Computed values

crystal	system	theory	remark	result
As_Ta defect 0.8 Å beneath the Si-terminated (10-12) surface of TaSi2	As moves off-site on relaxation	rev-vdW-DF2	-	height of As relative to the top atomic plane of the clean surface 0.87 angstrom; off-site displacement of As 2.21 angstrom; shortest As–Si distance 2.43 angstrom; shortest As–Ta distance 2.76 angstrom; partial charge on As from Bader analysis -0.38 e; Δr_max (host atoms) 0.80 angstrom
Ga-doped rocksalt Al0.67Sc0.33N with 16.7% of the cation sites substituted	fully relaxed, single Al24Sc16Ga8N48 SQS	DFT-r2SCAN	the same calculation in r2SCAN+rVV10 missed its lab check	energy relative to the wurtzite-type (B4) structure 223.7 meV per formula unit